DFT results

Q: What does DFT (LDA) give for the CdHgSeTe(11-20) surface (P3m1) (4.5 Å thick layer) (remark: doubtful: it includes the strain energy of another functional's geometry)?
A: The specific surface energy is 0.24 J/m².